| Formula | Symmetry | Case | Method | Remark | Result |
|---|---|---|---|---|---|
| aqueous cleavage of the Ge-Si bond of Ge(OH)2-Si on an edge of a ten-atom cage cut from silicon and capped with H, as on a (100) face, with Si elsewhere (a cluster model of SiGe) by HF | - | 3 further explicit waters, etchant at 1 mol/L, a second alternative to the lowest path found, direct path with no adduct | ωB97M-V/C-PCM//B3LYP-D4 | this method missed its lab check; ωB97M-V's barriers for Ge and SiGe are far above those from measured etch rates | Gibbs free energy barrier at 25 °C (largest rise from the reactants or any preceding minimum) 152.8 kJ mol⁻¹ |
| gas-phase reaction Rh(iPr-amd)(CO)2 → Rh(iPr-amd)(CO) + CO | - | iPr-amd: N,N'-diisopropylacetamidinato | a collision-limit estimate on PBE0-D3(BJ) | not checked against measurements | log10 of the upper-bound first-order rate constant (s⁻¹) in the high-pressure limit at 300 °C -2.3; log10 of the upper-bound first-order rate constant (s⁻¹) in the high-pressure limit at 400 °C 0.8 |
| bare Au(111) surface | - | ordered monolayer of the sulfonic acid C4H10O3S (R-SO3H → RSO3* + ½ H2, R = butyl), 4.58 molecules/nm², 1 per cell | r2SCAN+rVV10 on rev-vdW-DF2 geometries | not checked against measurements; without the herringbone reconstruction | monolayer formation energy per molecule from the uncoated substrate and the vapor (negative values favorable) -0.58 eV; work function of the unfunctionalized surface 5.25 eV |
| TiB<sub>2</sub> | P6/mmm, no. 191 | AlB<sub>2</sub>-type, uniaxial tension along [0001], other stress components relaxed | r2SCAN | - | strain energy at 1% tensile strain 1.2 meV per atom; strain energy at 2.5% tensile strain 7.1 meV per atom; strain energy at 5% tensile strain 27.4 meV per atom; strain energy at 7.5% tensile strain 59.5 meV per atom; strain energy at 10% tensile strain 101.8 meV per atom; strain energy at 12.5% tensile strain 153.1 meV per atom |